DFT results

CdZn5S6 (R3m, no. 160), [0001] axis strained uniaxially by -1%
functional: PBEsol
mh* (harmonic average over directions): 0.546 m_0
total energy per atom referenced to zero strain: 0.797 meV/atom
uniaxial tensile stress (negative in compression): -1.143 GPa

ScPb2NbO6 (Amm2, no. 38)
functional: r2SCAN
mh* (harmonic average over directions): 0.622 m_0

wurtz-stannite MgCu2SiSe4, [100] axis strained uniaxially by -4.5%
functional: revTPSS
mh* (harmonic average over directions): 0.472 m_0

GeSi5C6 (P3m1), at 4 GPa
functional: PBE
mh* (harmonic average over directions): 0.612 m_0

TaVO5 (Pm, no. 6), at 6 GPa
functional: r2SCAN
mh* (harmonic average over directions): 1.705 m_0

LiCaAlF6 (P-31c), +1.5% biaxial strain in the (0001) plane
functional: PBEsol
remark: doubtful
mh* (harmonic average over directions): 7.468 m_0

Al3P2As (P3m1, no. 156)
functional: PBEsol
mh* (harmonic average over directions): 0.381 m_0

ordered Ga0.5Al0.5Sb (Cm, no. 8), under biaxial strain of +0.8% in the (001) plane
functional: LDA
remark: doubtful: the gap is so narrow that the bands may be inverted
mh* (harmonic average over directions): 0.108 m_0

CdZn3S2Se2 (P3m1), -3.6% biaxial strain in the (0001) plane, other dimensions held
functional: LDA
mh* (harmonic average over directions): 0.276 m_0

KAlTi2O6 (P4/mmm, no. 123)
functional: PBE
remark: doubtful
mh* (harmonic average over directions): 1.681 m_0

spinel Si3N4, +1.6% biaxial (110) strain at constant perpendicular cell length
functional: r2SCAN
remark: doubtful
mh* (harmonic average over directions): 0.744 m_0

AlB3P4 (P-43m, no. 215)
functional: GFN1-xTB (tight binding)
mh* (harmonic average over directions): 0.161 m_0

8H-SiC (P63mc), +1.6% biaxial strain in the (10-10) plane
functional: PBEsol
mh* (harmonic average over directions): 0.626 m_0
total energy per atom referenced to zero strain: 8.537 meV/atom
average of the two in-plane principal stresses (tension taken as positive): 8.320 GPa
experiment: SiC (6H, P63mc): hole mass = 1 m_e (p-type, Hall measurements)

Pb2TiZrO6 (Amm2)
functional: PBEsol
mh* (harmonic average over directions): 0.537 m_0

calcite LuBO3 (R-3c), -2% biaxial strain in the (0001) plane
functional: PBE+D3(BJ)
mh* (harmonic average over directions): 1.302 m_0
total energy per atom referenced to zero strain: 8.213 meV/atom
average of the two in-plane principal stresses (tension taken as positive): -5.689 GPa

Sr3AlAs3 (Cmce, no. 64), [100] axis strained uniaxially by -3%
functional: r2SCAN
mh* (harmonic average over directions): 0.521 m_0
total energy per atom referenced to zero strain: 6.549 meV/atom
uniaxial tensile stress (negative in compression): -2.454 GPa